Within MS-PBEl, intermetallic Au5Zn3 (P4/mmm) (+1.5% (001) biaxial strain, out-of-plane dimension fixed) is found to have a N(E) within ~0.2 eV of EF of 0.235 states/eV per atom.
A sheet of SnS2 was studied in DFT (LDA), where its calculated electronic band gap equals 1.47 eV.